compound & symmetry & case & theory & remark & aluminum-27 A-tensor principal value closest to zero [MHz] & intermediate-magnitude principal value of the ²⁷Al hyperfine tensor [MHz] & ²⁷Al principal hyperfine constant A$_{ii}$ (largest in magnitude) [MHz] \\
\hline
wurtzite AlN & - & substitutional Os impurity at the Al site (Os$_{\mathrm{Al}}$), charge -2, spin 3/2, about C3v symmetry, nucleus: Al with 4 N at 1.83 to 1.92 Å, 3.09 Å from the atom with the most spin, mean of 6 alike & HSE06 hybrid DFT & the isotropic part lacks core polarization & -0.65 & -2.47 & -2.82 \\
θ-Al$_2$O$_3$ & C2/m, no. 12 & H–N complex (H$_{\mathrm{i}}$–N$_{\mathrm{O}}$), charge -1, spin 1/2, on the O site with 3 Al at a mean 1.83 Å, about Cs symmetry, nucleus: Al with 4 O at 1.78 to 1.84 Å, 2.18 Å from the atom with the most spin, mean of 2 alike & HSE06 hybrid DFT & this charge is never the stable one; the isotropic part lacks core polarization & 228 & 228 & 285 \\